When Al5Ga2N8Sc (P-42m) is calculated with PBE, the volume is 11 Å³ per atom.